Calculated properties

| formula | symmetry | expt. | theory | remark | net magnetic moment [μB per atom] |
|---|---|---|---|---|---|
| rock salt EuO | - | saturation moment per atom = 3.4 μB (rock-salt) | r2SCAN meta-GGA | - | 3.5 |
| CsGdCdSe3 | Cmcm | - | r²SCAN+D3 | in its own antiferromagnetic order | 0.0 |
| hexagonal Fe$_{2}$Mo$_{3}$O$_{8}$ | P6$_{3}$mc, no. 186 | - | vdW-DF3-opt2 | in its own antiferromagnetic order | 0.0 |
| garnet-type Co$_{3}$Al$_{2}$Si$_{3}$O$_{12}$ | - | - | PBE+D3 | D3 may have made this false; in its own antiferromagnetic order | 0.0 |
| tetragonal Na$_{2}$MnGe$_{2}$Se$_{6}$ | I4/mcm, no. 140 | - | revTPSS | in its own antiferromagnetic order | 0.0 |
| trigonal MnBr$_{2}$ | P$\bar{3}$m1, no. 164 | - | PBE+D3 | D3 may have made this false; in its own antiferromagnetic order | 0.0 |
| hexagonal Gd$_{5}$Si$_{3}$ | P6$_{3}$/mcm, no. 193 | - | B3LYP | - | 4.7 |
| galaxite (MnAl$_{2}$O$_{4}$) | - | - | revTPSS | in its own antiferromagnetic order | 0.0 |
| hexagonal Nd$_{3}$Ni$_{13}$B$_{2}$ | P6/mmm, no. 191 | Nd3Ni13B2 (phase not stated): saturation moment per atom = 0.381 μB (4.2 K, at 9 T) | HSE06+D3 | in its own antiferromagnetic order; 4f moments left out | 0.0 |
| corundum-type V2O3 | R-3c | - | r²SCANh | in its own antiferromagnetic order | 0.0 |
| FeI2 | P-3m1 | - | revTPSS | in its own antiferromagnetic order | 0.0 |
| fluorite-type LaH$_{2}$ | Fm$\bar{3}$m, no. 225 | - | BLYP | - | 0.0 |